Computed values

La4SbTeSe2 [Imma] | r2SCAN+rVV10 | states at Fermi level with spin-orbit coupling: 0.50 per eV per atom
Hf8C5 [R-3m] | DFT-r2SCAN | states at Fermi level with spin-orbit coupling: 0.31 per eV per atom | cohesive energy with spin-orbit coupling: 7.50 eV/atom